Ba2Mg6Ag3 in P-62m by r²SCAN -> ω_p 3.82 eV, square root of the mean-square Fermi velocity 4.97 ×10⁵ m/s, resistivity–mean free path product (ρλ) 18.7 ×10⁻¹⁶ Ω m², ω_p,min 3.33 eV, largest intraband plasma frequency 4.65 eV, resistivity × MFP along the best axis 13.0 ×10⁻¹⁶ Ω m²
MgZr3N in Cmcm by r²SCAN -> ω_p 2.89 eV, square root of the mean-square Fermi velocity 3.63 ×10⁵ m/s, resistivity–mean free path product (ρλ) 22.6 ×10⁻¹⁶ Ω m², ω_p,min 1.84 eV, largest intraband plasma frequency 4.02 eV, resistivity × MFP along the best axis 12.4 ×10⁻¹⁶ Ω m²
CuF₆Zn in P-31c by r²SCAN -> ω_p 1.41 eV, square root of the mean-square Fermi velocity 1.82 ×10⁵ m/s, resistivity–mean free path product (ρλ) 47.9 ×10⁻¹⁶ Ω m², ω_p,min 1.16 eV, largest intraband plasma frequency 1.80 eV, resistivity × MFP along the best axis 31.4 ×10⁻¹⁶ Ω m²
LaPt3Au2 in P6/mmm by r²SCAN -> ω_p 4.18 eV, square root of the mean-square Fermi velocity 5.36 ×10⁵ m/s, resistivity–mean free path product (ρλ) 16.6 ×10⁻¹⁶ Ω m², ω_p,min 3.71 eV, largest intraband plasma frequency 4.99 eV, resistivity × MFP along the best axis 12.9 ×10⁻¹⁶ Ω m²
La₂NiRu₂ in Immm by r²SCAN -> ω_p 4.31 eV, square root of the mean-square Fermi velocity 4.64 ×10⁵ m/s, resistivity–mean free path product (ρλ) 13.4 ×10⁻¹⁶ Ω m², ω_p,min 2.66 eV, largest intraband plasma frequency 5.48 eV, resistivity × MFP along the best axis 9.31 ×10⁻¹⁶ Ω m²
In3SbTe2 in Immm by r2SCAN+rVV10 -> ω_p 5.82 eV, square root of the mean-square Fermi velocity 11.7 ×10⁵ m/s, resistivity–mean free path product (ρλ) 17.3 ×10⁻¹⁶ Ω m², ω_p,min 5.45 eV, largest intraband plasma frequency 6.29 eV, resistivity × MFP along the best axis 14.8 ×10⁻¹⁶ Ω m²
Rb2BaTlAs2 in Pmc21 by r2SCAN+rVV10 -> ω_p 1.66 eV, square root of the mean-square Fermi velocity 3.70 ×10⁵ m/s, resistivity–mean free path product (ρλ) 68.9 ×10⁻¹⁶ Ω m², ω_p,min 0.37 eV, largest intraband plasma frequency 2.26 eV, resistivity × MFP along the best axis 36.5 ×10⁻¹⁶ Ω m²
CuS₄TaV in Imma by r²SCAN -> ω_p 1.55 eV, square root of the mean-square Fermi velocity 2.20 ×10⁵ m/s, resistivity–mean free path product (ρλ) 50.2 ×10⁻¹⁶ Ω m², ω_p,min 0.96 eV, largest intraband plasma frequency 1.92 eV, resistivity × MFP along the best axis 36.5 ×10⁻¹⁶ Ω m²